rev-vdW-DF2 run on Hf(NH2)I3* → Hf(NH)I3* + H* on Hf/N-terminated HfN(100) finished: N-H distance in the transition state (breaking bond) = 1.49 Å, magnitude of the transition state's imaginary frequency (rigid slab) = 1369 cm-1, net Bader charge on the adsorbate in the transition state = -1.12 e, zero-point correction to the forward barrier = -0.19 eV